Computed values

Crystal  Symmetry  System  Method  Result
FePd4Ni4  C2/m  -2% biaxial strain in the (100) plane  PBEsol+DMFT  largest lasting magnetic moment of any d shell in the paramagnetic regime 2.854 Bohr magnetons; maximum instantaneous local moment of a d shell 2.990 Bohr magnetons
La3NbO7  Cmcm  +1.2% shear strain between [001] and [100]  SevenNet-l3i5 (machine-learned potential)  energy difference ΔE with respect to the unstrained lattice 0.531 meV/atom; shearing stress (τ) 0.930 GPa
D019 V$_{3}$Sn  -  -  MS2  D(E) averaged from about 0.2 eV below to about 0.2 eV above E$_{F}$ 1.113 states/eV per atom
InAsS$_{4}$  I$\bar{4}$  -  DFT (LDA)  calculated E$_{gap}$ 1.44 eV
Ni$_{7}$Mg  Fm$\bar{3}$m  -  MACE-MPA-0 (machine-learned potential)  softest optical mode frequency at q = 0 (negative if unstable) 115.7 cm^-1
BaAg$_{2}$SiSe$_{2}$Te$_{2}$  Fmm2  under uniaxial strain of +2% in the [001] direction  PET-OMAD-S (machine-learned potential)  cell volume per atom 28.4 Å^3/atom
Pt$_{2}$CuAl  P2/m  -  RPA@r²SCAN  E$_{form}$ -0.52 eV atom⁻¹
SrLiSeF  P4/nmm  -  DFT-PBEsol  elastic tensor component C$_{33}$ 68.60 GPa; elastic tensor component C$_{44}$ 35.54 GPa; Poisson's ratio (Voigt–Reuss–Hill average) 0.240; isotropic aggregate V$_{P}$ 4.608 km/s; transverse acoustic velocity v$_{T}$ in polycrystalline form 2.696 km/s; Debye temperature derived from elastic moduli 335.9 K